Simulation summary

| Formula | Symmetry | System | Functional | Result |
|---|---|---|---|---|
| gamma-silicon nitride | Fd-3m, #227 | biaxial ε<sub>∥</sub> = -1.2%, (001) plane | DFT (PBEsol) | strain energy E<sub>s</sub> 4.647 meV/atom; mean in-plane stress (negative in compression) -7.451 GPa |
| FePtNi<sub>6</sub> | Cmcm, #63 | biaxial ε<sub>∥</sub> = +0.75%, (010) plane | DFT (PBEsol) | volume per atom 11.3 Å3/atom |